Compound & Symmetry & Method & Mean electron mass [m_e] \\
\hline
orthorhombic Cs$_{2}$TlI$_{3}$ & Immm & DFT-LDA & 0.54 \\